First-principles data

[r2SCAN (VASP)] boron phosphide (space group F-43m, #216), He interstitial at the (111) coherent twin boundary, rotation twin, defect charge 0, referenced to its lowest-energy bulk configuration (remark: not checked against measurements): site energy at 0.0 Å from the fault center with 3 B and 3 P neighbors = -0.578 eV, site energy at 4.9 Å from the fault center toward the cation face, next to 4 B = 0.004 eV, site energy at 7.5 Å from the fault center toward the anion face, next to 4 P = 0.202 eV, site energy at 8.2 Å from the fault center toward the cation face, next to 4 P = 0.202 eV
[rev-vdW-DF2] hydroxylated m-HfO2(-111) with 2.3 terminal and 2.3 bridging OH groups per nm², band of the antisymmetric C-H stretch of CH2 bonded to two C (one mode per cell) at the reacting site after the step O-H* + Ru(EtCp)(dmpd) → O-Ru(EtCp)* + Hdmpd (dmpd = 2,4-dimethylpentadienyl), supercell cross-section 1.3 nm² (remark: the product may have lower forms): ⟨d⟩ of the stretching bonds = 1.105 angstrom
[r²SCAN] non-crystalline In-Ga oxide of metal composition In:Ga = 1:2, 13 O atoms (those within 4 Å of the defect) at an O vacancy (charge 0; the missing O was bonded to 1 In and 2 Ga; nearest metals Ga at 1.5 Å, In at 1.5 Å, Ga at 2.5 Å, Ga at 3.3 Å and In at 3.4 Å) (remark: not checked against measurements; a learned potential made the glass): average O 1s XPS binding-energy shift (initial-state approximation, referenced to the same atoms without the defect) = -0.07 eV
[RPBE ΔSCF on r2SCAN+rVV10 geometries] bare Rh(111), C atom (in C2H6Si; bonded to 3 H and Si; one of 2 alike) of the adsorbed product of the step SiMe3* → SiMe2* + Me* (earlier: SiMe3(NMe2) dissociates at its bond to NMe2), coverage 1.01 per nm² (remark: not checked against measurements; the product may have lower forms): core-level C 1s binding-energy shift (relative to C bonded to 3 H and Si in gaseous SiMe3(NMe2), after adding the adsorbate-free surface's work function) = -1.07 eV
[HSE06 on r2SCAN geometries] tantalum nitride (space group P-62m, #189), interstitial Ni (Ni_i) diffusion (remark: not checked against measurements; a hybrid on so coarse a k-mesh is unreliable in a metal): migration energy along [001] = 1.79 eV
[LAK on r2SCAN geometries] non-crystalline In-Zn oxide of metal composition In:Zn = 5:1, O atom (bonded to 3 In and 1 Zn at 1.99 to 2.23 Å), quenched structure 3, no defects (remark: such values missed their lab check; a learned potential made the glass): ¹⁷O quadrupole coupling C_Q (eQV_zz/h) = 1.83 MHz
[DD-r2SCAN] monoclinic zirconia, substitutional La impurity at the Zr site, spin state with total moment 3 μB for defect charge +2 and 2 μB for defect charge +1 (remark: the same atoms are lower as another defect; the host itself traps this carrier about as well): (2+/1+) charge transition level above the VBM = 0.73 eV, (2+/1+) charge transition level below the CBM = 5.28 eV
[PBEsol] a-SiO2 (4.1 OH/nm²), band of the O-H stretch of hydrogen-bonded OH bonded to Si (the lower in wavenumber of 2 such; one mode per cell) at the reacting site after the step (O)2Hf(NEtMe)2* + H2O → (O)2Hf(NEtMe)(OH)* + HNEtMe (earlier: Hf(NEtMe)4 binds at O-H and loses NEtMe as HNEtMe, then the grafted group loses NEtMe as HNEtMe to another O-H), supercell cross-section 1.5 nm² (remark: one small patch, and a learned potential made the glass; the product may have lower forms): ⟨d⟩ of the stretching bonds = 1.005 angstrom
[PBEsol on r2SCAN+rVV10 geometries] a shorted capacitor of wurtzite Ga0.67Sc0.33N (0001) between Ir-ended IrAl(001) electrodes, 8 cation planes thick, ordered alloy with zigzag chains of the rarer cation, CsCl-type IrAl strained to fit the film, abrupt single-domain model (remark: the same calculation in r2SCAN+rVV10 missed its lab check; includes any change in the interface's bonding): n-type Schottky barrier for P away from the electrode relative to P toward it = 0.18 eV
[rev-vdW-DF2//r2SCAN+rVV10] GaF3 bulk phase (space group R-3c), etch reaction GaF3(s) + 3 iPrOH(g) → Ga(OiPr)3(g) + 3 HF(g) (remark: only r2SCAN+rVV10 has a lab check's verdict): overall energy of reaction per atom etched = 2.81 eV
[r2SCAN on r2SCAN+rVV10 geometries] bare diamond(100), with symmetric dimers (2×1), surface C atom (bonded to 3 C, and to O of the adsorbate; 0.1 Å above the adsorbate-free surface's top heavy atom) beside reacted acetylacetone (enol) (split into C5H7O2 (on C) and H (on C)), coverage 0.99 per nm² (remark: other products may be lower): ground-state Bader charge of C = 0.55 e, Bader charge of C with the core hole (hole charge included) = -0.43 e
[B2GP-PLYP-D3(BJ)//ωB97X-D3(BJ)] gas-phase dissociation Ti(OMe)4(SMe2) → Ti(OMe)3(SMe2) + OCH3 (remark: not checked against measurements): bond dissociation energy (BDE) at 0 K = 4.12 eV
[PBEsol on HSE06 geometries] hafnon (hafnium silicate), complex formed by a substitutional Ti impurity at the Hf site and a substitutional Y impurity at the Hf site, charge 0, spin 1/2, about C1 symmetry, nucleus: Si with 4 O at 1.58 to 1.67 Å, 1.67 Å from the atom with the most spin (remark: the isotropic part lacks core polarization): Si-29 contact hyperfine constant = 15.5 MHz, anisotropic ²⁹Si hyperfine constant b (A∥ = a + 2b) = -0.60 MHz
[r2SCAN+rVV10] short-circuited Ru(0001)/Pca2_1-ZrO2(111)/Ru(0001) heterostructure, 6 cation planes thick, hcp Ru strained to fit the film, abrupt single-domain model, polarization counted from cubic fluorite, polarized from bottom to top, with one O vacancy just above cation plane 4 from the bottom (by its place in the cubic fluorite), on a site that is threefold in the bulk, one per 46 Å², neutral cell, planes counted from the interface that the polarization points away from (remark: not checked against measurements): cation ⟨q_Bader⟩ in cation layer 1 = 2.57 e, cation ⟨q_Bader⟩ in cation layer 2 = 2.68 e, cation ⟨q_Bader⟩ in cation layer 3 = 2.68 e, cation ⟨q_Bader⟩ in cation layer 4 = 2.57 e, cation ⟨q_Bader⟩ in cation layer 5 = 2.65 e, cation ⟨q_Bader⟩ in cation layer 6 = 2.47 e
[harmonic transition-state theory on RPBE//rev-vdW-DF2] reaction HfCpNCl* → HfCpCl* + N* on Hf/N-terminated HfN(100): log10 kf(200 °C) in s⁻¹ = -15.5, log10 kf(300 °C) in s⁻¹ = -10.6, log10 kf(400 °C) in s⁻¹ = -7.1, common logarithm of the rate constant of the back reaction in s⁻¹ per site, at 300 °C and unit coverages = 8.0
[r2SCAN+rVV10] one Si atom on free-standing graphene with a four-atom hole (one C and its three neighbours), at the TS for diffusion through the layer (remark: bonds of the sheet break open; the spin state depends on the k-mesh): net spin moment = 1 μ_B